Computed values

DFT (r2SCAN) gives the (0 1 0) surface plane of palladium gallium telluride (Pd<sub>8</sub>Ga<sub>2</sub>Te) (No. 74) a vacuum work function of 4.94 eV.
DFT (r2SCAN) gives the (3 3 1) surface plane of Y-Ag-Ga compound Y<sub>2</sub>AgGa (No. 225) a vacuum work function of 3.30 eV.
DFT (r2SCAN) predicts that the (11-20) surface plane of chromium molybdenum nitride (CrMo<sub>17</sub>N<sub>36</sub>) (No. 160) (no spin) has a vacuum work function of 3.31 eV.
DFT (r2SCAN) gives the (30-1) surface of Cu3AsSe2S2 (C2) a vacuum work function of 5.45 eV.
DFT (r2SCAN) predicts that the (0001) surface plane of rhenium iron silicide (Re<sub>3</sub>Fe<sub>2</sub>Si<sub>3</sub>) (No. 193) has a vacuum work function of 4.31 eV.
r2SCAN+rVV10 gives the (0 4 1) surface plane of La-Ni-Ag compound La<sub>2</sub>Ni<sub>2</sub>Ag (No. 65) (no spin) a vacuum work function of 2.78 eV.
DFT (r2SCAN) gives the (2 0 -1) surface plane of scandium germanide (Sc<sub>5</sub>Ge<sub>2</sub>) (No. 15) a vacuum work function of 3.45 eV.
DFT (r2SCAN) predicts that the (1 1 1) surface plane of YNiBC (No. 129) (no spin) has a vacuum work function of 3.83 eV.
r2SCAN+D4 gives the (20-1) surface of GeNbTe6 (C2/m) a vacuum work function of 4.26 eV.
DFT (r2SCAN) predicts that the (10-12) surface plane of scandium bismuth phosphide (Sc<sub>3</sub>Bi<sub>2</sub>P) (No. 164) has a vacuum work function of 4.19 eV.
DFT (r2SCAN) predicts that the (01-15) surface plane of Au-Cd compound Au<sub>2</sub>Cd<sub>3</sub> (No. 166) has a vacuum work function of 4.47 eV.
DFT (r2SCAN) predicts that the (0 1 0) surface plane of Li-Mg-Ag compound LiMgAg<sub>3</sub> (No. 11) has a vacuum work function of 4.02 eV.